Calculated properties

BaO3Ta (Pm-3m) by r²SCAN => λ 0.229, electron mean free path λ (300 K) 15.59 nm
GeInNi (F-43m) by r²SCAN => λ 0.405, electron mean free path λ (300 K) 10.63 nm
CoGe2Ni (Pmc2_1) by PBEsol => λ 0.318, electron mean free path λ (300 K) 4.427 nm
CrB-type BTi by r²SCAN => λ 0.298, electron mean free path λ (300 K) 7.292 nm